DFT results

- Sn₉Te₁₀ (P4/mmm), (102)-oriented surface: r2SCAN+rVV10 surface energy per unit area 0.36 J m-2
- Ba2MgMoO6 (Fm-3m), (110) surface: r2SCAN+U E_vac − E_VBM 5.60 eV
- KTi13Ta3C11O8 (P3m1): r²SCAN enthalpy of formation -1.70 eV atom⁻¹
- BeScB₃O₇ (C222₁), (110)-oriented surface: r²SCAN E_vac − E_VBM 6.62 eV